Calculated properties

ordered MoGe₀.₂₅Sn₀.₇₅ in P-43m, No. 215; BLYP; net spin moment 0.96 μB per atom
NiCo₂Ta in P4/mmm, No. 123; r2SCAN+SOC; net spin moment 0.22 μB per atom
Mn₂CaSb₂ in P2₁/m, No. 11; HSE; net spin moment 1.98 μB per atom
Mo2MnVPt4 in Cmmm; LDA; net spin moment 0.29 μB per atom
NiGeO₃ in R3c, No. 161; HLE16 (remark: not the ground state); net spin moment 0.40 μB per atom
Co₂Ru₃Mo in P-6m2, No. 187; HSE; net spin moment 1.07 μB per atom
Ca2CrO4 in I4/mmm; r²SCAN; net spin moment 0.29 μB per atom
Co₅As in Cmmm, No. 65; HSE (remark: doubtful: the cell isn't fully relaxed); net spin moment 1.70 μB per atom
VCdInBr₆ in P312, No. 149; HISS; net spin moment 0.22 μB per atom
L12 Pt₃Fe in Pm-3m, No. 221; MVS (remark: not the ground state); net spin moment 1.27 μB per atom [experiment: Pt3Fe (disordered fcc, Fm-3m): saturation moment per atom = 1 μB (disordered by cold working, low temperature)]
VNaI₃ in P6₃/mmc, No. 194; r²SCAN (remark: not the ground state); net spin moment 0.60 μB per atom
Ni₃Ir₂Co₄ in C2/m, No. 12; PBEsol+SOC; net spin moment 0.93 μB per atom